Computed values

At the r2SCAN+rVV10 level, antiperovskite La3InN [Pm-3m] shows a computed band gap of 0.00 eV.

According to HSE06, NaSCN·2H2O [C2/c] has a computed band gap of 5.30 eV.

At the r2SCAN level, Co2RuGa3 [P4/mmm] shows a computed band gap of 0.00 eV.

At the r2SCAN+rVV10 level, C₂H₉Ag₂N₂S₃Sb [Pc] shows a computed band gap of 2.46 eV.

At the r2SCAN+rVV10 level, BaLaIr [P-3m1] shows a computed band gap of 0.00 eV.

At the r2SCAN+U level, barium yttrium cobalt oxide (Ba₆Y₂Co₄O₁₅) [P2/c] shows a computed band gap of 1.86 eV.

At the HSE06 level, francium beryllium fluoride (FrBe₂F₅) [C2] shows a computed band gap of 8.82 eV.

At the HSE06 level, Br₅Cl₂Mn₂Rb₃ [I4/mmm] shows a computed band gap of 4.62 eV.

At the HSE06 level, manganese palladium oxide (MnPd₃O₈) [R3̄m] shows a computed band gap of 3.11 eV.

According to r2SCAN, CoNi3Al4 [P4/mmm] has a computed band gap of 0.00 eV.

According to HSE06, C₁₄H₁₈Br₂N₂ [P1] has a computed band gap of 3.23 eV.

At the HSE06 level, Ge₃La₆Se₂Te [C2/m] shows a computed band gap of 0.00 eV.

According to r2SCAN, Mg2Ag3Ga2 [C2/m] has a computed band gap of 0.00 eV.

At the HSE06 level, rubidium bismuth manganese selenide (RbBiMnSe₃) [P2₁/m] shows a computed band gap of 2.24 eV.

At the HSE06 level, K3NaTe2 [Ibam] shows a computed band gap of 2.78 eV.

According to r2SCAN+rVV10, Rb3PrTb2Te6 [C2/m] (remark: 4f levels left out) has a computed band gap of 1.55 eV.